Crystal  Case  Method  Remark  Result
HCO on Ru(0001) with 1.9 preadsorbed MeCp ligands per nm²  1.59 nm² cell  rev-vdW-DF2  an adsorbed state may be short-lived  shortest C-Ru distance (adsorbate C, surface Ru) 1.98 Å; shortest O-Ru distance (adsorbate O, surface Ru) 2.15 Å; C–H bond length in the adsorbate 1.12 Å; C–O bond length in the adsorbate 1.28 Å
cyclo[CH2CH2CHCHCH] adsorbed on Al/Ru-terminated RuAl(110)  -  rev-vdW-DF2  -  shortest C-Ru distance (adsorbate C, surface Ru) 2.12 Å; shortest H-Ru distance (adsorbate H, surface Ru) 1.96 Å; longest C-C bond length in the adsorbate 1.55 Å; C–H bond length in the adsorbate 1.16 Å
TMIn precursor adsorbed on a bare (110)-oriented RuO2 substrate  coverage 0.85 per nm², intact  r2SCAN+rVV10  the slab's magnetism is unchecked; the slab's magnetism is probably much exaggerated; at best metastable, as a reacted form is lower in r2SCAN+rVV10  shortest adsorbate–surface C–Ru distance 2.56 Å; largest change in In–C bond distance upon adsorption -0.030 Å; largest change in C–H bond distance upon adsorption 0.012 Å